DD-PBE0 on HSE06 geometries predicts that Ca on Zr's site next to interstitial H in monoclinic ZrO2 (P21/c) (charge 0, spin 1/2, about C1 symmetry, nucleus: Zr with 7 O at 2.05 to 2.32 Å, 2.14 Å from the atom with the most spin) (remark: this charge is never the stable one; the isotropic part is numerically unsure by about 3 MHz; the isotropic part lacks core polarization) has a ⁹¹Zr isotropic hyperfine coupling constant of 9.14 MHz.